Calculated properties

r2SCAN meta-GGA predicts that monoclinic TiW2Ta2 (space group #12) has a mean distance from the Ti site to its 8 nearest neighbours of 2.811 Å.
r2SCAN meta-GGA predicts that monoclinic TiW2Ta (space group #12) has a mean distance from the Ti site to its 8 nearest neighbours of 2.773 Å.